DFT results

- amorphous In-Zn-O with In:Zn = 1:2, Zn atom (bonded to 5 O; 3.74 Å from the defect) at an O vacancy holding one H (charge +1; as H on metal; the missing O was bonded to 2 In and 2 Zn; nearest metals Zn at 1.9 Å, In at 2.1 Å, In at 2.3 Å, Zn at 2.9 Å and Zn at 3.5 Å): DFT-r2SCAN (remark: such values missed their lab check; a learned potential made the glass) ⁶⁷Zn quadrupole coupling C_Q (eQV_zz/h) 20.6 MHz, asymmetry parameter η of the electric field gradient tensor 0.52
- (32-52) twin boundary in hcp ruthenium: DFT-PBEsol (remark: not checked against measurements) W_sep (work of separation) 5.46 J/m^2